[DFT-PBEsol] KSrBi (space group F-43m, #216): average electron effective mass = 0.14 m_e
[DFT (LDA)] MgCN2 (space group R-3m, #166): average electron effective mass = 0.88 m_e
[DFT-r2SCAN] GeSi7C8 (space group P-4m2, #115) (remark: doubtful): average electron effective mass = 0.32 m_e
[TASK] RbZnAs (space group P-6m2, #187): average electron effective mass = 0.11 m_e
[rVV10] InGa2Al3Se3S3 (space group P31m, #157): average electron effective mass = 0.17 m_e
[DFT-PBEsol] Zn2ZrO4 (space group Pbam): average electron effective mass = 0.34 m_e
[DFT-r2SCAN] CsH2P (space group Cm, #8): average electron effective mass = 0.89 m_e
[DFT-PBEsol] RbK3Se2 (space group P-4m2, #115): average electron effective mass = 0.31 m_e
[TASK] Au2Sc2SeS3 (space group Cm, #8): average electron effective mass = 1.34 m_e
[DFT (LDA)] ScInAl2N4 (space group Cm, #8): average electron effective mass = 0.60 m_e
[v2-sregTM] CsRbNa2TiTe4 (space group P2, #3) (remark: doubtful): average electron effective mass = 4.88 m_e
[DFT-r2SCAN] LiYTe2 (space group I41/amd, #141): average electron effective mass = 0.34 m_e
[r²SCAN+D4] Rb4TlF5 (space group I4, #79): average electron effective mass = 1.05 m_e
[DFT-r2SCAN] InGaS2 (space group C2/c, #15): average electron effective mass = 0.29 m_e
[DFT-HSE06] Ga3In2As4Sb (space group Cm, #8): average electron effective mass = 0.04 m_e
[DFT-r2SCAN] Li2TlI3 (space group P-4m2): average electron effective mass = 0.48 m_e